Simulation summary

formula  system  method  remark  result
a-GaZnO (Ga:Zn = 1:5)  Zn atom (bonded to 4 O; 3.53 Å from the defect) at an O vacancy holding two H (charge +2; as one H on metal and a hydroxyl; the missing O was bonded to 1 Ga and 3 Zn; nearest metals Ga at 1.7 Å, Zn at 2.1 Å, Zn at 2.1 Å, Zn at 2.3 Å and Zn at 3.4 Å)  LAK on r2SCAN geometries  such values missed their lab check; a learned potential made the glass  electric quadrupole interaction constant C_Q(⁶⁷Zn) 16.3 MHz
a-InZnO (In:Zn = 1:5)  Zn atom (bonded to 4 O; 2.51 Å from the defect) at two interstitial H from a split H2 (charge 0; as one H on metal and a hydroxyl; the metals nearest to either H are Zn at 1.6 Å, Zn at 2.4 Å, Zn at 2.5 Å, In at 2.6 Å and In at 2.7 Å)  r²SCAN  such values missed their lab check; a learned potential made the glass; includes a lasting rearrangement of the glass  electric quadrupole interaction constant C_Q(⁶⁷Zn) 11.2 MHz; electric field gradient asymmetry parameter 0.86
a-InZnO (In:Zn = 1:2)  Zn atom (bonded to 4 O at 1.90 to 2.14 Å), no defects, quench #5  LAK on r2SCAN geometries  such values missed their lab check; a learned potential made the glass  electric quadrupole interaction constant C_Q(⁶⁷Zn) 26.2 MHz
a-In–Ga–Zn–O with cation ratio In:Ga:Zn = 2:1:3  Zn atom (bonded to 4 O; 3.88 Å from the defect) at interstitial H (charge -1; as H on metal; nearest metals Zn at 1.7 Å, Zn at 1.7 Å, Zn at 2.5 Å, Zn at 2.7 Å and In at 3.0 Å)  r²SCAN  such values missed their lab check; a learned potential made the glass; usually not the lowest form at this charge; includes a lasting rearrangement of the glass  electric quadrupole interaction constant C_Q(⁶⁷Zn) 20.1 MHz; electric field gradient asymmetry parameter 0.51